1. gaseous SiCpH, name: (cyclopentadienyl)hydridosilicon: ωB97M-V//ωB97X-D3(BJ) Si 3p character of the excess-electron orbital in the rearranged anion 92 %, C 2p character of the excess-electron orbital in the rearranged anion 5 %, r_rms of the excess-electron orbital (rearranged anion) 2.1 angstrom